Simulation summary

Q: What does LDA give for an antiparallel-stacked MgI2 bilayer (interlayer sliding, AbC AcB → AbC BaC) (sites lettered from the bottom, anions in capitals) (remark: not checked against measurements)?
A: The 2D elastic coefficient C11 for an individual layer is 33.8 N/m and the 2D elastic coefficient C12 for an individual layer is 8.8 N/m.